DFT results

With hybrid DFT (HSE06), we obtain for PdPbCl6 (space group No. 166) (remark: doubtful: it includes the strain energy of another functional's geometry) an energy of formation of -0.65 eV/atom.